DFT results

clean germanium (111) surface with a 2×2 array of adatoms, reaction B2H6(g) → BH3* + BH3(g) (dissociative adsorption; one BH3 stays on the Ge rest atom) at an adatom and the nearest rest atom (bare Ge and bare Ge), 1.66 nm² surface cell
functional: RPBE//r2SCAN+rVV10
remark: not checked against measurements
energy of adsorption before reaction, with negative values for bound states: 0.16 eV
reaction energy from separated reactants to separated products: 1.08 eV

hydroxylated α-cristobalite SiO2(101) with 4.9 single silanols per nm², etch step (*O)3SiF + HCl(g) → (*O)2SiClF + *OH (HCl breaking the Si-O back bond), 1.63 nm² surface cell
functional: HSE06-D3(BJ)//r2SCAN+rVV10
remark: not checked against measurements
energy of adsorption before the reaction step (negative if bound): -0.49 eV
energy change from the separated reactants to the product: 0.80 eV
reaction energy relative to the separated reactants, at the most favorable site found: 0.11 eV

otherwise H-covered Si(001)-2×1 with rebonded SB steps, reaction Si2Cl6(g) → Si2Cl5* + Cl* (dissociative adsorption) at two neighbouring rebonded atoms at a step's foot (bare Si and bare Si), 4.73 nm² cell
functional: r2SCAN+rVV10
remark: not checked against measurements
energy of adsorption before reaction, with negative values for bound states: -1.27 eV
energy change on going from the separated reactants to the product: -2.85 eV

fluorine-passivated α-Al2O3(0001) with 15.3 fluorine atoms per nm², ligand transfer F* + SiCl4 → Cl* + SiFCl3, which hands Cl to a top Al atom (originally bonded to 3 O and 3 F), 1.37 nm² surface cell
functional: ωB97M-V//r2SCAN+rVV10
remark: not checked against measurements
energy of adsorption before the reaction step (negative if bound): -0.35 eV
energy of the separated products relative to the separated reactants, in the most stable surface configuration found: 0.55 eV

clean Si(001)-(2×1) surface, reaction H2O(g) → OH* + H* (dissociative adsorption; OH goes to the Si atom and H to the Ge atom) at neighbouring atoms of two dimers in one row (bare Si and bare Ge), 2.36 nm² surface cell
functional: HSE06-D3(BJ)//r2SCAN+rVV10
remark: not checked against measurements; the adsorbed state is at another site
energy of adsorption before reaction, with negative values for bound states: -0.88 eV

β-Si3N4 (0001) surface with NH2 and NH densities of 6.0 and 6.0 nm⁻², respectively, reaction N-H* + RuCp2 → N-Ru(C5H5)* + CpH (first ligand exchange), 1.50 nm² surface cell
functional: HSE06-D3(BJ)//r2SCAN+rVV10
remark: not checked against measurements
energy of adsorption before reaction, with negative values for bound states: -0.64 eV
reaction energy from separated reactants to separated products: 2.71 eV
reaction energy from separated reactants to separated products, best site found: 2.05 eV
reaction energy excluding product desorption (separated reactants to adsorbed products): 1.59 eV
ΔE_des of the gaseous product: 1.12 eV

4H-polytype SiC(11-20) otherwise covered by H, reaction H(g) + CH3* → CH2* + H2(g) (abstraction by a radical) at a surface Si atom, adjacent C-H group, surface supercell of 1.07 nm²
functional: r2SCAN+rVV10
remark: not checked against measurements
energy of adsorption before reaction, with negative values for bound states: -0.03 eV
reaction energy from separated reactants to separated products: -0.28 eV